DFT results

Y2O2Se [#139], at a pressure of 1.5 GPa / PBEsol / volumetric strain -1.605 %
NbMoS3Se [#156], at a pressure of 1.5 GPa / r2SCAN+D3(BJ) / volumetric strain -2.831 %
VNbSiN [R3m], at 4.5 GPa / r²SCAN / volumetric strain -2.281 %
PbBi5 [P-62m], at 1.5 GPa / PBEsol / volumetric strain -2.397 %
Zn3InAlO6 [R3m], at 2.5 GPa / PBEsol / volumetric strain -1.670 %
Sc2ZnSnO6 [#187], at a pressure of 8 GPa / PBEsol / volumetric strain -4.303 %
InAgF2Cl2 [#99], at a pressure of 1 GPa / PBE+D3(BJ) / volumetric strain -3.528 %
CoCuIn2 [#187], at a pressure of 12 GPa / PBEsol / volumetric strain -9.062 %